Simulation summary

r2SCAN meta-GGA predicts that Cu2Th3S7 (space group No. 173) has a thorium electric field gradient (Vzz) of 22.4 ×10²¹ V/m², a Th quadrupolar asymmetry parameter ηQ of 0.62, an absolute value of the nuclear quadrupole coupling constant of thorium of 1684 MHz and a frequency of the uppermost Th NQR line of 474 MHz.
r2SCAN meta-GGA gives Rh2CrGe (space group No. 139) a rhodium electric field gradient (Vzz) of 2.44 ×10²¹ V/m², a Rh quadrupolar asymmetry parameter ηQ of 0.00, a chromium electric field gradient (Vzz) of -0.58 ×10²¹ V/m², a Cr quadrupolar asymmetry parameter ηQ of 0.00, an absolute value of the nuclear quadrupole coupling constant of chromium of 2.10 MHz and a frequency of the uppermost Cr NQR line of 1.05 MHz.
r2SCAN meta-GGA gives NdRhGe (space group Pnma) a rhodium electric field gradient (Vzz) of 4.18 ×10²¹ V/m², a Rh quadrupolar asymmetry parameter ηQ of 0.62, a germanium electric field gradient (Vzz) of 4.24 ×10²¹ V/m², a Ge quadrupolar asymmetry parameter ηQ of 0.61, an absolute value of the nuclear quadrupole coupling constant of germanium of 20.1 MHz and a frequency of the uppermost Ge NQR line of 3.24 MHz.
r2SCAN meta-GGA predicts that Co2RhAl3 (space group No. 123) has a cobalt electric field gradient (Vzz) of -1.15 ×10²¹ V/m², a Co quadrupolar asymmetry parameter ηQ of 0.00, an absolute value of the nuclear quadrupole coupling constant of cobalt of 11.7 MHz, a frequency of the uppermost Co NQR line of 2.51 MHz, a rhodium electric field gradient (Vzz) of 1.37 ×10²¹ V/m² and a Rh quadrupolar asymmetry parameter ηQ of 0.00.
r2SCAN+rVV10 gives BeSb2F12 (space group No. 1) a beryllium electric field gradient (Vzz) of -0.079 ×10²¹ V/m², a Be quadrupolar asymmetry parameter ηQ of 0.44, an absolute value of the nuclear quadrupole coupling constant of beryllium of 0.101 MHz and a frequency of the uppermost Be NQR line of 0.052 MHz.
r2SCAN meta-GGA predicts that CoRhPd4 (space group No. 12) has a cobalt electric field gradient (Vzz) of 1.61 ×10²¹ V/m², a Co quadrupolar asymmetry parameter ηQ of 0.41, an absolute value of the nuclear quadrupole coupling constant of cobalt of 16.3 MHz, a frequency of the uppermost Co NQR line of 3.43 MHz, a rhodium electric field gradient (Vzz) of -0.64 ×10²¹ V/m² and a Rh quadrupolar asymmetry parameter ηQ of 0.33.
r2SCAN meta-GGA predicts that BaCeCrN4 (space group No. 11) has a barium electric field gradient (Vzz) of -7.76 ×10²¹ V/m², a Ba quadrupolar asymmetry parameter ηQ of 0.81, an absolute value of the nuclear quadrupole coupling constant of barium of 44.3 MHz, a frequency of the uppermost Ba NQR line of 24.4 MHz, a cerium electric field gradient (Vzz) of 14.9 ×10²¹ V/m² and a Ce quadrupolar asymmetry parameter ηQ of 0.51.
r2SCAN+U gives YVF7 (space group No. 14) an yttrium electric field gradient (Vzz) of 4.96 ×10²¹ V/m², an Y quadrupolar asymmetry parameter ηQ of 0.75, a vanadium electric field gradient (Vzz) of 8.31 ×10²¹ V/m², a V quadrupolar asymmetry parameter ηQ of 0.05, an absolute value of the nuclear quadrupole coupling constant of vanadium of 10.4 MHz and a frequency of the uppermost V NQR line of 2.24 MHz.
r2SCAN meta-GGA predicts that Co2Al3Si (space group Fd-3m) has a cobalt electric field gradient (Vzz) of 1.27 ×10²¹ V/m², a Co quadrupolar asymmetry parameter ηQ of 0.00, an absolute value of the nuclear quadrupole coupling constant of cobalt of 12.9 MHz, a frequency of the uppermost Co NQR line of 2.77 MHz, an aluminum electric field gradient (Vzz) of -2.60 ×10²¹ V/m² and an Al quadrupolar asymmetry parameter ηQ of 0.33.
r2SCAN+rVV10 gives CsRbZn2As2 (space group No. 164) an arsenic electric field gradient (Vzz) of -6.26 ×10²¹ V/m², an As quadrupolar asymmetry parameter ηQ of 0.00, an absolute value of the nuclear quadrupole coupling constant of arsenic of 47.1 MHz and a frequency of the uppermost As NQR line of 23.5 MHz.
r2SCAN meta-GGA predicts that Ti3C2P (space group No. 194) has a carbon electric field gradient (Vzz) of 0.34 ×10²¹ V/m², a C quadrupolar asymmetry parameter ηQ of 0.00, a phosphorus electric field gradient (Vzz) of -3.41 ×10²¹ V/m² and a P quadrupolar asymmetry parameter ηQ of 0.00.
r2SCAN meta-GGA predicts that NiRhPtZn (space group No. 119) has a zinc electric field gradient (Vzz) of -1.51 ×10²¹ V/m², a Zn quadrupolar asymmetry parameter ηQ of 0.00, an absolute value of the nuclear quadrupole coupling constant of zinc of 4.46 MHz and a frequency of the uppermost Zn NQR line of 1.34 MHz.
r2SCAN+U gives Tl4CdPu3O12 (space group No. 229) a thallium electric field gradient (Vzz) of 4.79 ×10²¹ V/m², a Tl quadrupolar asymmetry parameter ηQ of 0.04, a cadmium electric field gradient (Vzz) of -0.144 ×10²¹ V/m² and a Cd quadrupolar asymmetry parameter ηQ of 0.00.
r2SCAN+U gives Sr2FeTaO6 (space group No. 14) a strontium electric field gradient (Vzz) of -2.80 ×10²¹ V/m², a Sr quadrupolar asymmetry parameter ηQ of 0.17, an absolute value of the nuclear quadrupole coupling constant of strontium of 20.7 MHz, a frequency of the uppermost Sr NQR line of 3.44 MHz, an iron electric field gradient (Vzz) of 0.31 ×10²¹ V/m² and a Fe quadrupolar asymmetry parameter ηQ of 0.41.
r2SCAN meta-GGA predicts that Mn3Al9Ge (space group P63/mmc) has a manganese electric field gradient (Vzz) of 1.85 ×10²¹ V/m², a Mn quadrupolar asymmetry parameter ηQ of 0.83, an absolute value of the nuclear quadrupole coupling constant of manganese of 14.7 MHz, a frequency of the uppermost Mn NQR line of 4.00 MHz, a germanium electric field gradient (Vzz) of -13.4 ×10²¹ V/m² and a Ge quadrupolar asymmetry parameter ηQ of 0.00.
r2SCAN meta-GGA gives Ba2Rh2Ir3B4 (space group No. 69) a barium electric field gradient (Vzz) of 18.5 ×10²¹ V/m², a Ba quadrupolar asymmetry parameter ηQ of 0.98, an absolute value of the nuclear quadrupole coupling constant of barium of 106 MHz, a frequency of the uppermost Ba NQR line of 60.8 MHz, a rhodium electric field gradient (Vzz) of 6.35 ×10²¹ V/m² and a Rh quadrupolar asymmetry parameter ηQ of 0.94.
r2SCAN+rVV10 gives C2H5ClN6PbS (space group No. 14) a chlorine electric field gradient (Vzz) of 3.11 ×10²¹ V/m², a Cl quadrupolar asymmetry parameter ηQ of 0.68, an absolute value of the nuclear quadrupole coupling constant of chlorine of 6.15 MHz and a frequency of the uppermost Cl NQR line of 3.30 MHz.
r2SCAN+rVV10 predicts that ordered Hf0.5Zr0.5Bi2 (space group No. 97) has a hafnium electric field gradient (Vzz) of -11.5 ×10²¹ V/m², a Hf quadrupolar asymmetry parameter ηQ of 0.00, an absolute value of the nuclear quadrupole coupling constant of hafnium of 934 MHz, a frequency of the uppermost Hf NQR line of 200 MHz, a zirconium electric field gradient (Vzz) of -4.77 ×10²¹ V/m² and a Zr quadrupolar asymmetry parameter ηQ of 0.00.
r2SCAN+rVV10 gives Ca6As2PN (space group No. 14) an arsenic electric field gradient (Vzz) of -3.44 ×10²¹ V/m², an As quadrupolar asymmetry parameter ηQ of 0.27, an absolute value of the nuclear quadrupole coupling constant of arsenic of 25.9 MHz, a frequency of the uppermost As NQR line of 13.1 MHz, a phosphorus electric field gradient (Vzz) of 1.98 ×10²¹ V/m² and a P quadrupolar asymmetry parameter ηQ of 0.86.
r2SCAN meta-GGA predicts that Y3MnGa3Ge2 (space group No. 189) has a gallium electric field gradient (Vzz) of -7.50 ×10²¹ V/m², a Ga quadrupolar asymmetry parameter ηQ of 0.18, an absolute value of the nuclear quadrupole coupling constant of gallium of 31.0 MHz, a frequency of the uppermost Ga NQR line of 15.6 MHz, a germanium electric field gradient (Vzz) of -11.4 ×10²¹ V/m² and a Ge quadrupolar asymmetry parameter ηQ of 0.00.
r2SCAN meta-GGA gives Mg2NbIr5B2 (space group No. 127) a magnesium electric field gradient (Vzz) of -0.19 ×10²¹ V/m², a Mg quadrupolar asymmetry parameter ηQ of 0.81, an absolute value of the nuclear quadrupole coupling constant of magnesium of 0.924 MHz, a frequency of the uppermost Mg NQR line of 0.252 MHz, a niobium electric field gradient (Vzz) of -4.65 ×10²¹ V/m² and a Nb quadrupolar asymmetry parameter ηQ of 0.00.
r2SCAN meta-GGA predicts that MgMnNi2C (space group P4/mmm) has a carbon electric field gradient (Vzz) of -1.34 ×10²¹ V/m² and a C quadrupolar asymmetry parameter ηQ of 0.00.
r2SCAN+rVV10 predicts that La6SeCl8 (space group No. 148) has a lanthanum electric field gradient (Vzz) of -4.70 ×10²¹ V/m², a La quadrupolar asymmetry parameter ηQ of 0.37, an absolute value of the nuclear quadrupole coupling constant of lanthanum of 23.4 MHz and a frequency of the uppermost La NQR line of 4.95 MHz.
r2SCAN meta-GGA predicts that SrRh2Ga2B (space group P4/mmm) has a gallium electric field gradient (Vzz) of -2.31 ×10²¹ V/m², a Ga quadrupolar asymmetry parameter ηQ of 0.00, an absolute value of the nuclear quadrupole coupling constant of gallium of 9.57 MHz, a frequency of the uppermost Ga NQR line of 4.79 MHz, a boron electric field gradient (Vzz) of 1.88 ×10²¹ V/m² and a B quadrupolar asymmetry parameter ηQ of 0.00.